Computed values

Within r²SCAN, tetragonal SrCaSi [P4/nmm] is found to have a distance to the next valence band of 0.00 eV. Within r2SCAN+rVV10, C2H2O4 [P21/c] is found to have a distance to the next valence band of 0.10 eV. Within r2SCAN+rVV10, tetragonal Ag4HfTe4 [I-42m] is found to have a distance to the next valence band of 0.02 eV. Within r2SCAN+rVV10, TlAgI2 [I4/mcm] is found to have a distance to the next valence band of 0.31 eV. LiBa2AgH6 [Fm-3m] was studied in r²SCAN, where its distance to the next valence band equals 2.22 eV. orthorhombic Na2MgSiO4 [Pna21] was studied in r²SCAN, where its distance to the next valence band equals 0.00 eV. Within r2SCAN+rVV10, monoclinic Ba2Cu2HfSe5 [C2/m] is found to have a distance to the next valence band of 0.04 eV. Within r2SCAN+rVV10, rhombohedral BaAgSb [R3m] is found to have a distance to the next valence band of 0.00 eV. trigonal CsBaTmCl6 [P-31c] was studied in r2SCAN+rVV10, where its distance to the next valence band equals 0.00 eV. Within r²SCAN, rhombohedral K3PtIn3O8 [R-3m] is found to have a distance to the next valence band of 0.00 eV. BaGaSiH [P3m1] was studied in r²SCAN, where its distance to the next valence band equals 0.02 eV. trigonal Y4Bi2S9 [P-3c1] was studied in r2SCAN+rVV10, where its distance to the next valence band equals 0.06 eV. Within r²SCAN, rhombohedral Rb2Zn3PtF12 [R-3m] is found to have a distance to the next valence band of 0.94 eV. Within r2SCAN+rVV10, monoclinic K3Ca2PaSe6 [C2/m] is found to have a distance to the next valence band of 0.00 eV. tetragonal GeS [P4/nmm] was studied in r2SCAN+rVV10, where its distance to the next valence band equals 0.37 eV. Within r2SCAN+rVV10, K3Cd2Cl7 [I4/mmm] is found to have a distance to the next valence band of 0.04 eV. hexagonal SrNb2O6 [P63/mcm] was studied in r²SCAN, where its distance to the next valence band equals 0.10 eV. triclinic C12H16Cl2N2O [P-1] was studied in r2SCAN+rVV10, where its distance to the next valence band equals 0.00 eV. tetragonal NaAgGa2S4 [I-4] was studied in r²SCAN, where its distance to the next valence band equals 0.32 eV. tetragonal SrCuTeF [P4/nmm] was studied in r²SCAN, where its distance to the next valence band equals 0.00 eV. Ra2AtBrF2 [P4mm] was studied in r2SCAN+rVV10, where its distance to the next valence band equals 0.00 eV. Within r2SCAN+rVV10, orthorhombic BaCaZnBi2 [Cmc21] is found to have a distance to the next valence band of 0.00 eV. Within r2SCAN+rVV10, monoclinic C13H14O3S2 [P21] is found to have a distance to the next valence band of 0.10 eV. Within r2SCAN+rVV10, Cu2Pt(NH3)2(CN)6 [P-3m1] is found to have a distance to the next valence band of 0.00 eV. Within r2SCAN+rVV10, monoclinic C13H10ClI2N [C2/c] is found to have a distance to the next valence band of 0.00 eV. Within r2SCAN+rVV10, Na2Cd3Br8 [C2/m] is found to have a distance to the next valence band of 0.00 eV. Within r2SCAN+rVV10, trigonal Ba2TeBr2 [P-3m1] is found to have a distance to the next valence band of 0.00 eV. orthorhombic Sr4N2Se [Cmcm] was studied in r²SCAN, where its distance to the next valence band equals 0.00 eV. monoclinic CsCaCuBr4 [P21/m] was studied in r2SCAN+rVV10, where its distance to the next valence band equals 0.02 eV. Within r2SCAN+rVV10, monoclinic KIn3Cl6 [P21/c] is found to have a distance to the next valence band of 0.01 eV. Within r2SCAN+rVV10, orthorhombic Cs2SrCl4 [Pbam] is found to have a distance to the next valence band of 0.00 eV. Within r²SCAN, pyrochlore Er2Ti2O7 is found to have a distance to the next valence band of 0.00 eV.